Simulation summary

FeCo2B (space group Pnma), +1% biaxial strain in the (100) plane by PBEsol -> unit cell dimension a 5.126 angstrom, unit cell dimension b 6.550 angstrom, cell parameter along the c axis 4.391 angstrom, density ρ 8.312 g/cm3, ⟨d$_{NN}$⟩ 2.029 angstrom, shortest Co–X distance (X in the first shell) 2.014 angstrom
Mn$_4$GeTe$_5$ (space group R-3m) by HSE06 (remark: not the ground state) -> total magnetic moment per atom 2.00 μ_B/atom
In$_2$AgPt$_3$ (space group P4/mmm) by PET-MAD-S 1.6 (machine-learned potential) -> V/N 17.1 Å³/atom
AgCdAlTe3 (space group Cm) by PBEsol -> calculated minimum direct band gap 0.454 eV
MoVNb$_2$ (space group P4/mmm) by r2SCAN -> B$_0$ 200 GPa
YCo2P2 (space group I4/mmm) by PBEsol -> softest optical mode frequency at q = 0 (negative if unstable) 176.3 cm^-1
AlCuAg (space group Imma) by PET-OMAD-S (machine-learned potential) (remark: without LO-TO splitting) -> highest-frequency Γ mode without LO–TO splitting 475 cm^-1
Zn$_2$CdSeTe$_2$ (space group P3m1), +1.5% uniaxial strain along [11-20] by HSE06 -> unit cell dimension a 4.329 angstrom, cell parameter along the c axis 10.68 angstrom, density ρ 5.474 g/cm3, ⟨d$_{NN}$⟩ 2.627 angstrom, shortest Se–X distance (X in the first shell) 2.584 angstrom, distance from selenium to the furthest atom in its first coordination sphere 2.650 angstrom
Li$_5$NBr$_2$ (space group Immm), +3% biaxial strain in the (001) plane, other dimensions held by MACE-MPA-0 (machine-learned potential) -> elastic strain energy 6.710 meV per atom, direction-averaged in-plane stress σ$_{ip}$ (positive for tension) 1.935 GPa
GaZnAgS$_3$ (space group Cm), -2% biaxial strain in the (001) plane by r2SCANh -> calculated minimum direct band gap 1.984 eV
U$_2$KTe$_6$ (space group Immm), +0.75% uniaxial strain along [001] by WC -> calculated E$_{gap}$ 0.00 eV
Mg3HgZn2S6 (space group P1), Cm order with 40% unlike pairs by PET-MAD-S 1.6 (machine-learned potential) -> V/N 22.2 Å³/atom
Ru6Al5Ge (space group Cmmm) by r2SCAN -> enthalpy of formation -0.68 eV atom⁻¹
C$_{14}$H$_{12}$Ag$_2$F$_6$N$_4$O$_4$ (space group P-1) by r2SCAN+D3(BJ) (remark: doubtful) -> harmonic average of the effective mass of holes over crystal directions 2.925 m0
Bi$_2$PdFeTi$_2$ (space group I-42d), at 2.5 GPa by r2SCAN -> V/N 19.1 Å³/atom
Pt2NiCu3 (space group C2/m) by PET-OMat-S (machine-learned potential) -> enthalpy of formation -0.12 eV atom⁻¹